DFT results

With r²SCAN+rVV10, we obtain for Ba2 Fe2 O5 in C2/c a magnetic moment of 0.00 μB/atom.